DFT results

BaAg₂SiSe₂Te₂ [C2] was studied in HSE12s (remark: doubtful), where its m_e* equals 0.18 m_e.